* Li₃LaSb₂ (P3̄m1, No. 164): LC-ωPBE (remark: without LO-TO splitting) highest zone-center phonon 386 cm-1
* Cu5InTe (P4/mmm): MACE-MPA-0 (machine-learned potential) (remark: without LO-TO splitting) highest zone-center phonon 186 cm-1